Fe<sub>2</sub>CaSiC (Cmcm, No. 63) was studied in r²SCAN, where its Bader partial charge averaged over Ca sites equals 1.39 e, its Bader partial charge averaged over Fe sites equals 0.16 e, its Bader partial charge averaged over Si sites equals -0.48 e and its Bader partial charge averaged over C sites equals -1.23 e.
Within r²SCAN, AlGa<sub>2</sub>Sc<sub>5</sub> (I4/mcm, No. 140) is found to have a Bader partial charge averaged over Sc sites of 1.34 e, a Bader partial charge averaged over Ga sites of -2.03 e and a Bader partial charge averaged over Al sites of -2.59 e.